monoclinic Sr3Zn3In [C2/m, monoclinic] | DFT (r2SCAN) | volume per atom 29.4 A^3/atom
MgHgS2 [P3m1] | DFT (r2SCAN) | average Bader charge of Mg 1.68 e | average Bader charge of Hg 0.60 e | average Bader charge of S -1.14 e
orthorhombic Rh3Pt4 [Immm, orthorhombic] | DFT (r2SCAN) | volume per atom 14.7 A^3/atom
Ni3Pt2 [P-1] | DFT (r2SCAN) (remark: metallic, and in good metals electrons carry most of the heat) | B/G 2.55 | longitudinal sound velocity vL 4.76 km/s | transverse sound velocity 2.42 km/s | Debye-averaged speed of sound 2.71 km/s | T_Debye 345 K | κph,min 0.98 W/(m K)
54R-ZnS [R3m] | DFT (r2SCAN) | Zn 3d PDOS per atom integrated over occupied states 10 | barycentre of the filled part of the Zn 3d band referenced to the valence band edge Ev -6.13 eV | S 3p PDOS per atom integrated over occupied states 5.2 | barycentre of the filled part of the S 3p band referenced to the valence band edge Ev -2.62 eV
orthorhombic LaIrSn2 [Cmcm, orthorhombic] | DFT (r2SCAN) | unscreened plasma energy of the conduction electrons 4.29 eV | smallest eigenvalue of the unscreened plasma frequency tensor 2.38 eV | first (lowest) plasmon energy 13.61 eV | solar energy absorption of an opaque layer 48 % | luminous transmittance of a 10 nm thick film 32 % | energy width ΔE of the hyperbolic window 0.00 eV
monoclinic CHN5O3 [Cc, monoclinic] | r²SCAN+rVV10 | electron density-of-states effective mass 17 m_0 | Nc at 300 K 1.7e+21 cm⁻³ | energy difference between the first and second conduction bands 0.00 eV | hole effective mass mh* 6.5 m_0 | hole density-of-states effective mass 12 m_0 | valence band effective density of states Nv at 300 K 9.8e+20 cm⁻³
rhombohedral Li6BiSb [R-3m, rhombohedral] | DFT (r2SCAN) | calculated direct band gap 1.59 eV | calculated Eg^SOC 0.39 eV
orthorhombic Ni2PtSi [Fmmm, orthorhombic] | DFT (r2SCAN) | real part of the relative permittivity at 633 nm -4.6 | Im(ε) at 633 nm 29
orthorhombic Ca3SbAs [Cmce, orthorhombic] | r²SCAN+rVV10 | ΔHf -1.21 eV/atom
orthorhombic Au3In2Ge [Cmc21, orthorhombic] | DFT (r2SCAN) | free-carrier plasma frequency 6.20 eV | root-mean-square Fermi velocity 9.33 ×10⁵ m/s | bulk resistivity × electron mean free path 12.6 ×10⁻¹⁶ Ω m² | lowest Drude plasma frequency 5.60 eV | largest principal plasma frequency 6.68 eV | resistivity × MFP along the best axis 11.0 ×10⁻¹⁶ Ω m²
tetragonal Ag2AuSn [I-4m2, tetragonal] | DFT (r2SCAN) | compression modulus 94 GPa